DFT results

formula	symmetry	system	method	ΔE<sub>LDA</sub> vs. competing-phase mixture [meV atom⁻¹]
tetragonal Ti<sub>3</sub>O<sub>4</sub>	No. 139	compare: mixture	LDA against the same mixture	-6
tetragonal CaLi<sub>2</sub>F<sub>4</sub>	No. 139	compare: mixture	LDA against the same mixture	29
tetragonal Cr<sub>5</sub>B<sub>3</sub>	No. 140	compare: mixture	LDA against the same mixture	-23
tetragonal Ga<sub>2</sub>Pd<sub>2</sub>Sr	No. 139	compare: mixture	LDA against the same mixture	38
IrTe	P63/mmc	compare: mixture	LDA against the same mixture	311
rhombohedral Ti<sub>3</sub>B<sub>2</sub>C<sub>2</sub>	No. 166	compare: mixture	LDA against the same mixture	4
monoclinic SnCs<sub>2</sub>GeBr<sub>6</sub>	No. 11	compare: mixture	LDA against the same mixture	-6
BaMo3Te3	P63/m	compare: mixture	LDA against the same mixture	38
tetragonal CuGe<sub>2</sub>P<sub>2</sub>	No. 141	compare: mixture	LDA against the same mixture	48
cubic Pt<sub>2</sub>TiSc	No. 225	compare: mixture	LDA against the same mixture	123
tetragonal Nb<sub>2</sub>TaO<sub>3</sub>	No. 123	compare: mixture	LDA against the same mixture	-10
cubic Ga<sub>2</sub>PtLi	No. 225	compare: mixture	LDA against the same mixture	-2